{"formula": "diamond cubic Si", "sg": "Fd-3m", "case": "Au on Si's site next to interstitial H, charge +1, C1 symmetry, local vibrational mode: the 2nd highest of 2, mainly a stretch of Si-H", "xc": "r²SCAN", "remark": "a nearby empty level may soften the modes too much; less sure, as it changed much in a smaller cell; rough, as the stretch pulls hard on its neighbours", "harmonic vibrational wavenumber [cm^-1]": 1163, "harmonic frequency with the defect's H replaced by D [cm^-1]": 843, "harmonic wavenumber for ²⁸Si → ³⁰Si substitution at a site 1.67 Å from the H atom of the defect [cm^-1]": 1161}
{"formula": "gas-phase oxidative addition of SiH4 to Ru(CH2CHCHCH2)(CO)2 to form RuH(CH2CHCHCH2)(SiH3)(CO)2", "xc": "r2SCAN-D4//ωB97X-D3(BJ)", "remark": "the same calculation in ωB97M-V missed its lab check on activation energies; a far lower saddle may exist", "ΔHTS (298 K, singlet, step 2 of 2, vs. separated reactants) [kJ mol⁻¹]": -79.5}
{"formula": "HCN adsorbed on Al-terminated γ-TiAl(110)", "xc": "optB88-vdW//rev-vdW-DF2", "remark": "the same calculation in rev-vdW-DF2 missed its lab check", "adsorption energy E_ads (negative = bound) [eV]": -2.53, "ΔE_form with CH4, NH3 and H2 gases as the energy reference [eV]": 0.57}
{"formula": "SiH(NMe2)3 adsorbed on bare CoSi2(111), ending in a Si-Co-Si trilayer", "case": "coverage 0.91 per nm², intact", "xc": "r2SCAN+rVV10", "remark": "at best metastable, as a reacted form is lower in r2SCAN+rVV10", "net atoms-in-molecules (Bader) charge on the adsorbate [e]": -0.10, "change in surface work function due to the adsorbate [eV]": -2.48}
{"formula": "La,Si-codoped m-Hf0.5Zr0.5O2 (P21/c), 6.25% La and 3.12% Si per cation site, compensating V_O on 1.56% of O sites", "case": "fully relaxed, single Zr15Hf14La2SiO63 SQS", "xc": "LDA", "remark": "not checked against measurements", "short lattice constant of the pseudocubic cell [Å]": 5.118, "middle pseudocubic lattice parameter [Å]": 5.180, "pseudocubic long-axis length [Å]": 5.255}
{"formula": "an O vacancy near the interface of amorphous Al2O3 on bixbyite In2O3(001)", "case": "1.9 Å into the amorphous Al2O3 from interface 2, total charge +1, reaction: H in the O vacancy → the vacancy + H on a nearby anion", "xc": "HISS", "remark": "one path at one site in one model; not checked against measurements", "Ea,fwd [eV]": 2.57}
{"formula": "the reaction Al(C2H5)3Cl* → Al(C2H5)2Cl* + C2H5* on Al/Sc-terminated Al3Sc(111)", "xc": "rev-vdW-DF2", "remark": "this method puts whole depositions too far uphill", "reaction energy relative to isolated adsorbed species, without coadsorbate interactions [eV]": -0.73}
{"formula": "low-density amorphous InGaZnO4 (5.24 g/cm³)", "case": "Zn atom (neighbours O at 1.92, 1.95, 1.95 and 2.20 Å; nearest metal Zn at 2.83 Å), non-defective cell, melt-quench realization 8", "xc": "HSE06 ΔSCF on r2SCAN geometries", "remark": "not checked against measurements; a learned potential made the glass", "ΔBE(Zn 2p) relative to the Zn mean in the defect-free film [eV]": -0.13}